Calculated properties

[DFT-PBEsol] TaVSn (space group Imma), on the lattice of TaVGa: mean density of states in a window of roughly ±0.2 eV centred on EF = 0.720 states/eV per atom
[hybrid DFT (HSE06)] hexagonal CoIrNb (space group P6₃/mmc, No. 194), 12 GPa: volume per atom = 13 A^3/atom
[DFT (r2SCAN)] tetragonal AuMgSc₂ (space group P4/mmm, No. 123): (ρλ)_ab = 10.51 10⁻¹⁶ Ω m², (ρλ)_c = 21.39 10⁻¹⁶ Ω m²
[PET-MAD-S 1.6 (machine-learned potential)] monoclinic WZr₅ (space group C2/m, No. 12): formation energy from the elements = 0.1 eV/atom
[hybrid DFT (HSE06)] Cu3Au-type InNi₃, +2% axial strain in the [110] direction: volume per atom = 13 A^3/atom
[hybrid DFT (HSE06)] trigonal B₂GaP₃ (space group P3m1, No. 156): CBM effective mass = 0.32 m₀
[DFT (r2SCAN)] Ga4SnSb2Te (space group I-42m): crystal density = 5.429 g/cm³, ⟨dNN⟩ = 2.645 Å, unit cell dimension a = 6.162 Å, lattice parameter c = 12.39 Å, mean Te-site bond distance (CN = 4) = 2.752 Å
[DFT (LDA)] half-Heusler AsCoZr, (001) biaxial strain, ε = -2.4%: strain-induced change in total energy = 21.27 meV per atom, mean in-plane normal stress in the tension-positive convention = -9.332 GPa
[MS1] tetragonal ordered In₀.₅Sc₀.₅N (space group I4̄2d, No. 122): volume per atom = 15 A^3/atom
[DFT (r2SCAN)] Ge2BiSbSe5 (space group Cm), +1% uniaxial strain along [100], other dimensions held: computed smallest direct gap = 0.434 eV
[DFT-PBEsol] orthorhombic Br₂Li₅N (space group Immm, No. 71), 4 GPa: ε(0) = 7
[DFT-PBEsol] Au2AgCu (space group Immm): computed VBM–CBM gap = 0.0 eV
[DFT-PBEsol] MnFeAgAl3 (space group I4/mmm): mean density of states in a window of roughly ±0.4 eV centred on EF = 0.715 states/eV per atom, spin polarization near the Fermi level = -57.21 %, largest atomic spin magnetic moment = 1.873 μ_B
[r2SCAN+D3(BJ)-ATM] orthorhombic Al₅As₃PSb (space group Imm2, No. 44): computed smallest direct gap = 1.460 eV
[DFT (r2SCAN)] rhombohedral Bi₂CaO₆Pd (space group R3, No. 146), at the lattice parameters of SrPdBi₂O₆: lowest q = 0 optical phonon frequency ν_opt (minus sign if imaginary) = 64.50 cm-1, average high-frequency dielectric constant = 6.455, long-wavelength refractive index n∞ averaged over polarisation directions = 2.541
[PET-OMat-S+D3(BJ) (machine-learned potential)] In3AlP3Sb (space group Pmm2), +1% biaxial strain in the (100) plane: volume per atom = 27 A^3/atom
[DFT (r2SCAN)] AuInAt4 (space group I-4), on the lattice of AgInAt4 (remark: without LO-TO splitting): maximum zone-center phonon frequency (no LO-TO splitting) = 150 cm-1
[DFT-PBEsol] orthorhombic CN₃V₂W₂ (space group Cmmm, No. 65): B0 = 354 GPa
[DFT (r2SCAN)] scheelite-type scandium vanadate, (001) biaxial strain, ε = +0.75%: ε(0) = 23
[hybrid DFT (HSE06)] monoclinic BaN₂Sr₄Te₂ (space group C2/m, No. 12): computed smallest direct gap = 1.641 eV, arithmetic mean of the Voigt and Reuss shear moduli = 16.65 GPa, modulus of elasticity (Hill average) = 42.28 GPa, Poisson's ratio (Voigt–Reuss–Hill average) = 0.270, longitudinal sound speed in the polycrystalline material = 3.435 km/s, shear sound speed (polycrystalline) = 1.929 km/s
[DFT-PBEsol] rhombohedral CdLi₂MgN₂ (space group R3m, No. 160): formation energy from the elements = -0.4 eV/atom
[DFT (r2SCAN)] tetragonal GaLuTi (space group P4/nmm, No. 129): electron-phonon resistivity at 300 K = 76 micro-ohm cm
[hybrid DFT (HSE06)] orthorhombic Ir₃Mg (space group Imm2, No. 44), 12 GPa: lowest q = 0 optical phonon frequency ν_opt (minus sign if imaginary) = 128.3 cm-1
[DFT (r2SCAN)] CaHgI2 (space group R-3m): unit cell dimension a = 4.473 Å, lattice parameter c = 30.05 Å, crystal density = 4.730 g/cm³, ⟨dNN⟩ = 3.387 Å, shortest Ca–X distance (X in the first shell) = 3.139 Å, first-shell Ca bond distance (max.) = 3.139 Å
[hybrid DFT (HSE06)] tetragonal Rh₆TaV (space group P4/mmm, No. 123): formation energy from the elements = -0.6 eV/atom
[DFT (LDA)] orthorhombic Br₂ITl₃ (space group Immm, No. 71) (remark: doubtful): directionally averaged hole effective mass (harmonic mean) = 0.272 m₀
[DFT-PBEsol] tetragonal Nb₃Ta₂Ti (space group P4/mmm, No. 123) (remark: without LO-TO splitting): maximum zone-center phonon frequency (no LO-TO splitting) = 209 cm-1
[DFT-PBEsol] HgRh2O4 (space group Fd-3m): formation energy from the elements = -0.7 eV/atom
[PET-MAD-S 1.6+D3(BJ) (machine-learned potential)] tetragonal ordered AuBr₀.₅I₀.₅ (space group P4̄2₁m, No. 113) (remark: without LO-TO splitting): maximum zone-center phonon frequency (no LO-TO splitting) = 228 cm-1
[DFT-PBEsol] CaCdZnO3 (space group P21/m): lowest q = 0 optical phonon frequency ν_opt (minus sign if imaginary) = 77.93 cm-1, average high-frequency dielectric constant = 5.190, mean κ_lat (T = 300 K) = 2.431 W/(m·K), isotropic average of the lattice thermal conductivity tensor at room temperature in the absence of isotopic disorder = 2.439 W/(m·K), long-wavelength refractive index n∞ averaged over polarisation directions = 2.278
[evGW0@r2SCAN] rhombohedral AlInMg₃S₆ (space group R3m, No. 160): computed smallest direct gap = 2.043 eV
[OFR2] tetragonal Mo₂V₅ (space group I4/mmm, No. 139): volume per atom = 14 A^3/atom